{"formula": "monoclinic Pt3 S3 Se5 Sn1", "sg": "Pm", "case": "+2% isotropic strain within the (001) plane", "xc": "r2SCAN+D3(BJ)", "lattice constant a [Å]": 6.492, "lattice constant b [Å]": 3.755, "lattice constant c [Å]": 10.69, "density [g/cm³]": 7.618, "mean distance to the nearest neighbour [Å]": 2.476, "shortest distance from Pt to its first shell of neighbours [Å]": 2.415}
{"formula": "trigonal Al1 In2 N3", "sg": "P3m1", "case": "+1.5% strain along the [0001] axis, no transverse cell relaxation", "xc": "DFT-PBEsol", "energy relative to the unstrained cell [meV/atom]": 2.503, "uniaxial stress, positive in tension [GPa]": 4.369}
{"formula": "cubic Laves phase ScNi2", "case": "+2% strain along the [001] axis, no transverse cell relaxation", "xc": "r2SCAN+rVV10", "calculated band gap [eV]": 0.00}
{"formula": "tetragonal Co8 Nb1", "sg": "I4/mmm", "xc": "SevenNet-l3i5 (machine-learned potential)", "elastic constant C44 [GPa]": 116.5, "Poisson's ratio (Hill average)": 0.329, "longitudinal speed of sound in a polycrystal [km/s]": 5.654, "transverse speed of sound in a polycrystal [km/s]": 2.853, "elastic Debye temperature [K]": 421.3}
{"formula": "orthorhombic Ca1 Cu2 Se3 Si1 Te1", "sg": "Ama2", "xc": "DFT-r2SCAN", "mean electron effective mass [m_e]": 0.21}
{"formula": "tetragonal Ca1 Co1 Ni1 Si2", "sg": "I-4m2", "case": "using the CaCoNiGe2 cell parameters", "xc": "DFT-r2SCAN", "net magnetic moment [μB/atom]": 0.21}
{"formula": "Hg3ZnS2Te2", "sg": "P3m1", "case": "on the lattice of Cd3ZnS2Te2", "xc": "WC", "calculated band gap [eV]": 0.00}
{"formula": "tetragonal Cr5 Ta4 Ti1", "sg": "P4/mmm", "xc": "DFT (LDA)", "density of states within about 0.2 eV of the Fermi level [states/eV per atom]": 1.208}